Simulation summary

Formula	System	Method	Remark	Hf 4f binding energy relative to gas-phase HfF4 (solid referenced to the Fermi level, gas to the vacuum level) [eV]
MIM structure with a monoclinic HfO2(010) dielectric and TiN(001) electrodes	Hf atom (bonded to 1 H at 1.95 Å, 5 O at 2.01 to 2.50 Å and 1 N at 2.52 Å; bonded to the added H; 2.6 Å into the monoclinic HfO2(010) from the electrode's outer plane) at H on O's site (1.8 Å into the monoclinic HfO2(010) from the electrode's outer plane) in a stack	r2SCAN ΔSCF	atoms' shifts narrowly missed their lab check; one small model of the interface; the stack has a lower, rebuilt form; a final state screened by an electron from the metal, up to 1 eV under the poorly screened one; the oxide's binding energies are probably too high	-8.13
amorphous HfO2 layer contacted on both sides by Pt(111)	Hf atom (bonded to 7 O at 2.07 to 2.37 Å; 5.5 Å into the amorphous HfO2 from the electrode's outer plane) in a stack	r2SCAN ΔSCF	atoms' shifts narrowly missed their lab check; one small model of the interface; the stack has a lower, rebuilt form; the oxide's binding energies are probably too high	-9.08